First-principles data

Calculations on Cs4Mn2PdF12 (I41/amd) with r²SCAN+U and HSE06 yield a static dielectric constant κ of 6.
With r²SCAN + spin-orbit coupling, we obtain for holes in pyrargyrite (Ag3SbS3) (R3c) a S at carrier concentration 1e+18 cm⁻³ and T = 900 K of 553 uV/K, a S at carrier concentration 1e+19 cm⁻³ and T = 900 K of 365 uV/K, a S at carrier concentration 1e+20 cm⁻³ and T = 900 K of 180 uV/K and a S at carrier concentration 1e+21 cm⁻³ and T = 900 K of 48 uV/K.